First-principles data

HSE06 on r²SCAN geometries predicts that an O atom (bonded to 1 In, 1 Ga and 1 Zn; 3.69 Å from the defect) at interstitial H (charge -1; as a hydroxyl; nearest metals Ga at 2.5 Å, Ga at 2.6 Å, Zn at 2.6 Å, In at 2.7 Å and Ga at 2.8 Å) in amorphous InGaZnO4 (cooled at 270 K/ps) (remark: such values missed their lab check; a learned potential made the glass; it may ionize in a larger cell; metals trap two of the electrons, and in HSE06 such forms are almost never as stable as charge +1; includes a lasting rearrangement of the glass) has a ¹⁷O NMR quadrupolar coupling parameter C_Q of -4.42 MHz. DFT (r2SCAN) gives an O atom (bonded to 2 In, 1 Ga and 1 Zn; 3.16 Å from the defect) at interstitial H (charge -1; as a hydroxyl; nearest metals Zn at 2.3 Å, Zn at 2.4 Å, Ga at 2.5 Å, Ga at 2.6 Å and In at 2.6 Å) in amorphous mixed oxide of indium, gallium and zinc in the atomic proportions 3:1:1 (remark: such values missed their lab check; a learned potential made the glass; it may ionize in a larger cell; metals trap two of the electrons, and in HSE06 such forms are almost never as stable as charge +1) a ¹⁷O NMR quadrupolar coupling parameter C_Q of -2.12 MHz and a η (EFG) of 0.79.